Computed values

r2SCAN+U gives CuNiO$_2$ [I4$_1$/amd] a maximum local magnetic moment of 1.64 μB, a magnetization of 0.00 T and a FM stabilisation energy against the most favourable competing order of -118 meV per magnetic atom.
r²SCAN predicts that Mn$_5$FeCo$_4$ [P4/mmm] (remark: the magnetic order is undecided) has a maximum local magnetic moment of 3.22 μB, a magnetization of 1.78 T, an abs(P(E$_F$)) of 65 % and a FM stabilisation energy against the most favourable competing order of -1 meV per magnetic atom.
r²SCAN gives Pd$_3$Ge$_2$O$_5$ [Pmn2$_1$] (remark: the magnetic order is undecided) a maximum local magnetic moment of 0.44 μB, a magnetization of 0.00 T, an abs(P(E$_F$)) of 0.00 % and a FM stabilisation energy against the most favourable competing order of -3 meV per magnetic atom.
r²SCAN predicts that BiV$_2$O$_6$ [P2$_1$/m] has a maximum local magnetic moment of 0.45 μB, a magnetization of 0.11 T and a FM stabilisation energy against the most favourable competing order of 1 meV per magnetic atom.
r²SCAN gives LiCo$_2$Rh [P-3m1] (remark: the magnetic order is undecided) a maximum local magnetic moment of 2.04 μB, a magnetization of 0.96 T, an abs(P(E$_F$)) of 54 % and a FM stabilisation energy against the most favourable competing order of 1 meV per magnetic atom.
r²SCAN gives Gd$_2$TaO$_5$ [C2/m] a maximum local magnetic moment of 6.87 μB, a magnetization of 0.00 T and a FM stabilisation energy against the most favourable competing order of -3 meV per magnetic atom.
r²SCAN predicts that CrIrPt$_2$ [P4/mmm] has a maximum local magnetic moment of 2.86 μB, a magnetization of 0.51 T, an abs(P(E$_F$)) of 54 % and a FM stabilisation energy against the most favourable competing order of 66.6 meV per magnetic atom.
r²SCAN predicts that Cu$_2$Zn$_2$O$_3$ [P6$_3$/mmc] (remark: the magnetic order is undecided) has a maximum local magnetic moment of 0.10 μB, a magnetization of 0.05 T and an abs(P(E$_F$)) of 79 %.